| formula | space group | case | theory | remark | result |
|---|---|---|---|---|---|
| Ti6Ru5Ir | Immm | (001) surface, 19.4 Å film | r2SCAN+SOC | doubtful: it includes the strain energy of another functional's geometry | surface energy 2.68 J/m² |
| Ca2Pt4NiGe3 | P-4m2 | Ge_Pt⁰ center (site 3 of 3), simulation box of 30 atoms | r2SCAN+SOC | - | density of states within about 0.4 eV of the Fermi level 0.558 states/eV per atom |
| Sc2BiSbTe6 | - | P substituting for Te (site 1 of 6) in a sheet, 1 in 12 | LDA | doubtful: the moment doesn't fit the electron count, so bands are partly filled on this k-mesh | net spin moment of the cell 0.778 μB; largest spin moment on one atom 0.167 μB |
| CsNaPH | P3m1 | Ca_Na center, sublattice concentration 1/9 | PET-OMat-S (machine-learned potential) | - | substitution energy -0.28 eV |
| Mn3Sb | - | (111)-oriented slab, ~9 Å thick, outermost Mn replaced by Rh | PBEsol+SOC | - | density of states within about 0.2 eV of the Fermi level 0.896 states/eV per atom; largest spin moment on one atom 2.299 μB; largest orbital moment on one atom, in size 0.024 μB |
| Ni3Sn-type Ni3In | - | Si_Ni center, sublattice concentration 1/18 | r2SCAN | doubtful: the result may have an error that comes from the set-up or the analysis | mean distance from the doped site to its 12 nearest neighbours 2.628 Å |
| FeNbGe2 | P4/nmm | - | r2SCAN | without LO-TO splitting | top optical phonon 271 cm⁻¹ |
| ScPtIn2 (001) surface | Cmcm | t_film = 11.4 Å | HSEsol | - | calculated band gap 0.00 eV |